Calculated properties

Ra4SbBr4 (space group C2/m) was studied in r2SCAN+rVV10, where its average net Bader charge per Ra atom equals 1.39 e, its average net Bader charge per Sb atom equals -2.01 e and its average net Bader charge per Br atom equals -0.88 e.